r2SCAN on HSE06 geometries gives a Mo-for-Al substitution (MoAl) in alpha-aluminium oxide (charge -1, spin 1, about C3 symmetry, nucleus: O with 3 Al at 1.80 to 2.00 Å and 1 Mo at 2.12 Å, 2.12 Å from the atom with the most spin, mean of 3 alike) (remark: in a test radical the isotropic part was over 25% off the all-electron value) an isotropic ¹⁷O HFCC of -0.43 MHz and an electron–nuclear dipolar coupling constant T for ¹⁷O (A∥ = A_iso + 2T) of -1.68 MHz.